Simulation summary

Sn₂PdIrSc₂Li₂ (P-4m2)
functional: r2SCAN
imaginary part of the dielectric constant due to interband transitions at 0.5 eV: 20
imaginary part of the dielectric constant due to interband transitions at 0.75 eV: 3.0
imaginary part of the dielectric constant due to interband transitions at 1 eV: 1.0
imaginary part of the dielectric constant due to interband transitions at 1.25 eV: 0.56
imaginary part of the dielectric constant due to interband transitions at 1.5 eV: 1.6
imaginary part of the dielectric constant due to interband transitions at 2 eV: 9.6